{"compound": "V₃Al₂C", "space_group": "P4₁32", "system": "B at the C position (B_C), 1-in-4 replacement", "method": "optB86b-vdW", "remark": "doubtful: it includes the strain energy of another functional's geometry", "energy of substitution [eV]": 0.58}
{"compound": "Ba2LaTaO6", "space_group": "R-3", "system": "Au substituting for Ta, 1 in 4", "method": "MS1", "remark": "doubtful: it includes the strain energy of another functional's geometry", "energy of substitution [eV]": 10.12}
{"compound": "Mn2Al", "space_group": "I4/mmm", "system": "Re substituting for Mn, 1 in 18", "method": "SCAN+rVV10", "remark": "doubtful: it includes the strain energy of another functional's geometry", "energy of substitution [eV]": -0.23}
{"compound": "stannite-type Cu₂ZnSiTe₄", "system": "Na at the Cu position (Na_Cu), 1-in-10 replacement", "method": "DFT (PBEsol)", "energy of substitution [eV]": -0.51}
{"compound": "Ba2SrPd4Bi3", "space_group": "C222", "system": "Cd substituting for Bi (5-fold site), 1 in 9", "method": "rev-vdW-DF2", "remark": "doubtful: it includes the strain energy of another functional's geometry", "energy of substitution [eV]": 0.48}
{"compound": "YSi2", "space_group": "P6/mmm", "system": "Cu substituting for Si, 1 in 16", "method": "DFT (PBEsol)", "energy of substitution [eV]": -1.37}
{"compound": "Sc₂Rh₅CuB₂", "space_group": "P4/mbm", "system": "Li at the Cu position (Li_Cu), 1-in-4 replacement", "method": "DFT (PBEsol)", "energy of substitution [eV]": -0.22}
{"compound": "Sc₄InAlN₆", "space_group": "Pmm2", "system": "Pb at the In position (Pb_In), 1-in-4 replacement", "method": "PET-OMAD-S+D3(BJ) (machine-learned potential)", "remark": "doubtful", "energy of substitution [eV]": 2.34}